Simulation summary

| Crystal | Space group | System | Functional | Remark | Result |
|---|---|---|---|---|---|
| Cu3PO4 (copper(I) phosphate) | P-3m1, trigonal | (0001) facet, top layer 3 O, then 3 Cu, from the bulk band edges | DFT-r2SCAN | - | E_vac − E_VBM 4.91 eV |
| ordered Hf0.75Zr0.25O2 | P1, triclinic | V(O), site 1a at 0.34 0.64 0.6, in the growth that favours it most | r2SCAN with HSE06 band edges | further charges may be stable | defect formation energy at mid-gap -0.47 eV |
| zincblende magnesium selenide | - | neutral V(Mg), Mg-rich | r2SCAN+rVV10 | - | unrelaxed E_form 5.93 eV; total magnetic moment change ΔM 2 Bohr magnetons |
| Ba2B4Se13 | P21/c, monoclinic | Cl(Se), site 4e at 0.46 0.23 0.94 | r2SCAN with HSE06 band edges | - | emission FWHM at room temperature for electron capture in charge state 0 0.50 eV |
| Na2TiGeO5 | P4/nmm | (100) surface, ending in half a plane of Na over O | DFT-r2SCAN | - | theoretical Eg(surface) 3.31 eV |
| Be2TeSe | I-42d | Al on Be's site | r2SCAN with HSE06 band edges | - | unpaired electron count at charge +1 0.00; unpaired electron count at charge 0 1; unpaired electron count at charge -1 0.00 |
| intermetallic CaLaPdZn | Amm2, orthorhombic | (001) facet, top layer La, then Pd | DFT-r2SCAN | - | WF 2.60 eV |
| ordered ZnTe0.125Se0.875 | F-43m, cubic | (110) facet, top layer Zn4TeSe3, then Zn4Se4 and, on the other side, top layer Zn4Se4, then Zn4TeSe3 | DFT-r2SCAN | - | mean surface excess energy per unit area 0.38 J/m²; isotropic part of the mean tensile surface stress 0.4 N/m |